First-principles data

hexagonal PtPb was studied in DFT-r2SCAN, where its magnetic moment per atom equals 0.00 μ_B/atom.

Within r2SCAN with the coupling to phonons, Zr2Nb2MoAl (Cmcm) is found to have a γ (r2SCAN) of 30.99 mJ/(mol K²).

the sodium strontium beryllium germanide NaSrBe2Ge2 (No. 194) was studied in PBEsol with the coupling to phonons, where its Sommerfeld constant γ equals 9.79 mJ/(mol K²).

LiMgPb intermetallic (No. 189) was studied in DFT-r2SCAN, where its magnetic moment per atom equals 0.00 μ_B/atom.

Within Boltzmann equation in PET-MAD, on a structure that the potential relaxed and DFT didn't, Rb4Al3Ti3O12Br (No. 218) (temperature: 300) is found to have a κC/(κP + κC) at 300 K (phonon BTE, ML potential) of 39 %, a relative contribution of four-phonon processes to the scattering of heat-carrying modes at 300 K, from the Boltzmann transport equation with a machine-learned potential of 8 % and a MLIP-BTE mean free path Λ50 at 50% thermal conductivity accumulation at 300 K of 3.1 nm.

SrLaCrS4 (I4mm) was studied in r2SCAN+rVV10, where its electron DOS mass equals 1.12 m₀, its m*e along the lightest axis equals 0.32 m₀, its energy separation to the next conduction band at the CBM equals 0.75 eV, its valence-band DOS effective mass equals 5.98 m₀, its lowest hole effective mass in any crystal direction equals 1.23 m₀ and its largest principal effective mass of holes equals 5.65 m₀.

Within DFT-r2SCAN, GeRuTe (No. 14) is found to have a volume per atom of 19.4 Å³/atom.

Within DFT-HSE06, the barium platinum hafnium oxide Ba2PtHfO6 (No. 225) is found to have a magnetic moment per atom of 0.00 μ_B/atom.

Within DFT-r2SCAN, the sodium zinc phosphide NaZnP (No. 194) is found to have a density ρ of 3.32 g/cm^3 and a cohesion energy of 2.53 eV per atom.

BaS3 (barium trisulfide) (No. 113) (temperature: 300) was studied in Boltzmann equation in r2SCAN, where its r2SCAN BTE lattice thermal conductivity at 300 K, averaged over x, y and z equals 1.78 W m-1 K-1, its smallest principal value of the lattice thermal conductivity tensor at 300 K calculated with the r²SCAN functional equals 1.67 W m-1 K-1, its ratio of the largest to the smallest principal lattice thermal conductivity at 300 K calculated with r2SCAN equals 1.1, its mean relative phonon linewidth at 300 K (r2SCAN) equals 3.6 % and its fraction of the phonon thermal conductivity carried by interband tunneling at 300 K (r2SCAN BTE) equals 5 %.

Nb2BC (No. 63) was studied in DFT-PBE, where its density ρ equals 7.49 g/cm^3, its energy relative to competing phases equals 29 meV atom⁻¹, its cohesion energy equals 7.69 eV per atom and its DOS at the Fermi level equals 0.36 per eV per atom.

Mg3CuAl3Si2 (P-62m) was studied in DFT-PBEsol, where its room-temperature resistivity equals 16.0 μΩ·cm.

Within DFT-r2SCAN, the lithium bismuth selenide LiBiSe2 (No. 141) is found to have an electronic part of the relative permittivity (εel) of 21.43, a lowest optical phonon frequency ω_opt(Γ) of -40 1/cm and a highest phonon frequency at Γ with the non-analytical term correction of 236 1/cm.

the yttrium palladium germanide YPd2Ge2 (No. 139) was studied in DFT-r2SCAN, where its imaginary part of the interband dielectric function averaged over 800–2500 nm equals 24.5, its average C_abs/V of a small sphere in water (λ = 700–1350 nm) equals 6.6 μm² per μm³ and its average C_abs/V of a small sphere in water (λ = 400–700 nm) equals 23.8 μm² per μm³.

Ra2ZnTeO6 (No. 225) was studied in DFT-r2SCAN, where its electronic part of the relative permittivity (εel) equals 4.49, its lowest optical phonon frequency ω_opt(Γ) equals 104 1/cm, its highest phonon frequency at Γ with the non-analytical term correction equals 657 1/cm and its mean polar phonon frequency equals 149 1/cm.

Within DFT-HSE06, the cesium thallium selenide CsTlSe (No. 186) is found to have a calculated band gap of 2.11 eV.

Na2SrPb intermetallic (No. 194) was studied in r2SCAN+rVV10, where its volume per atom equals 35.1 Å³/atom.

Within DFT-r2SCAN, NaGaH4 (sodium gallium hydride) (No. 88) is found to have a position of the strongest Raman peak between 1500 and 3000 cm⁻¹ of 1852 1/cm, a Raman efficiency of the most intense line between 1500 and 3000 cm⁻¹ of 746.5 10⁻⁹ per cm and steradian, a total Raman efficiency S_tot in the 1500–3000 cm⁻¹ window without LO lines of 1073.1 10⁻⁹ per cm and steradian and an area of the most intense Raman band in the 1500–3000 cm⁻¹ range as a percentage of the full-spectrum area of 48 %.

Within DFT-r2SCAN, CaP (P-62m) is found to have a CBM effective mass of 0.34 m₀.

Within a learned potential, Reuss's bound at 300 K, on a structure that the potential relaxed and DFT didn't, Zr2CSb (P63/mmc) is found to have a Reuss-averaged bulk modulus BR at 300 K (ML potential) of 146.5 GPa.

Within DFT-r2SCAN, LiNi2Ga3 intermetallic (No. 71) is found to have a volume per atom of 12.3 Å³/atom.

LiCl (P63/mmc) was studied in DFT (LDA), where its inverse absorption coefficient α⁻¹ at 30.4 nm from time-dependent density functional theory equals 400.6 nm, its inverse absorption coefficient α⁻¹ at 58.4 nm from time-dependent density functional theory equals 12.3 nm, its R(30.4 nm) from TDDFT equals 0.25 %, its R(58.4 nm) from TDDFT equals 7.8 % and its optical penetration depth at 30.4 nm divided by that at 58.4 nm equals 32.6.

Within r2SCAN+rVV10, from the optical spectrum, ArZrCl3 (No. 194) is found to have a Drude plasma energy ħω_p of 2.42 eV.

Within vdW-DF3-opt2, BaCa7Br8F8 (No. 35) is found to have a density ρ of 4.11 g/cm^3 and an energy relative to competing phases of 22 meV atom⁻¹.